DFT results

C15 HfMo2 | r²SCAN | lattice vibrational free energy at 50 K 31 meV per atom | lattice vibrational free energy at 100 K 27 meV per atom | lattice vibrational free energy at 200 K 9 meV per atom | lattice vibrational free energy at 298 K -19 meV per atom | lattice vibrational free energy at 600 K -151 meV per atom | lattice vibrational free energy at 1000 K -385 meV per atom